{"formula": "Ce3Co2Zn2", "sg": "C2/m", "xc": "DFT (PBEsol)", "mean radius of the first coordination shell around the cerium site [Å]": 2.968}